Calculations on YMg₁₁Pd [#12] with r2SCAN yield a cell volume per atom of 22 Å³ per atom.

With r2SCAN, we obtain for Pb2YSbO6 [C2/m] an elastic stiffness constant C46 of -26.4 GPa.

With r2SCAN, we obtain for SrCaPt₈B₂ [#191] an electron occupation of the 5d subshell per platinum atom of 9.0, a Pt 5d-band center vs. EF (occupied states) of -3.30 eV, an electron occupation of the 2p subshell per boron atom of 2.6 and a B 2p-band center vs. EF (occupied states) of -5.33 eV.

With r2SCAN, we obtain for Zn₄FeSe₅ [#160] an in-plane electron effective mass m*ab of 9.3 m_0.